At the MACE-MPA-0 (machine-learned potential) level, FeCoNi (Amm2) (-1.5% biaxial strain in the (001) plane) shows an energy relative to the unstrained structure of 5.170 meV per atom and a direction-averaged in-plane stress σ_ip (positive for tension) of -5.013 GPa. At the PBE level, HfSiSe (P4/nmm, #129) (+2% biaxial strain in the (001) plane) (remark: doubtful) shows an energy relative to the unstrained structure of 9.671 meV per atom.